Simulation summary

## Ti5In2C3 (#166)
r2SCAN results
shear modulus: 116 GPa
Young's modulus: 276 GPa

## Tb2Pt3Ge5 (Cmc21)
r2SCAN+rVV10 results
energy of formation: -0.8 eV/atom

## Ba3SrTa2O9 (#194)
HSE06 results
net moment: 0.0 μB/atom

## (1 0 0) Ca3Al3N5 surface (#2)
r2SCAN results
surface energy: 1.4 J/m2

## Na3Au2Bi3 (Cmcm), (010) surface
r2SCAN results
work function: 3.3 eV

## MgGeAs2 (I-42d)
r2SCAN+rVV10 results
density: 4.20 g/cm³
energy above competing phases: 12 meV/atom
cohesive energy: 3.35 eV/atom

## Ag2PbZnTe3S (#8)
r2SCAN+rVV10 results
net moment: 0.0 μB/atom

## CrGe8As7Te20 (#8)
HSE06 results
calculated band gap: 0.5 eV